Calculated properties

compound, symmetry, functional, result
HfGeTe4, Cmc21, derived from perturbation theory for the dielectric response (r2SCAN), maximum refractive index n over all polarization directions 3.96; largest principal value of Z*(Hf) 4.17 e
Cl10Hf3, "C2/m, monoclinic", derived from perturbation theory for the dielectric response (r2SCAN), maximum refractive index n over all polarization directions 2.59; largest principal value of Z*(Hf) 8.33 e
FO7Ta3, "Pmmn, orthorhombic", derived from perturbation theory for the dielectric response (r2SCAN), maximum refractive index n over all polarization directions 2.49; largest principal value of Z*(Ta) 9.77 e
HfPbSe3, "Pnma, orthorhombic", derived from perturbation theory for the dielectric response (r2SCAN), maximum refractive index n over all polarization directions 3.21; largest principal value of Z*(Hf) 6.86 e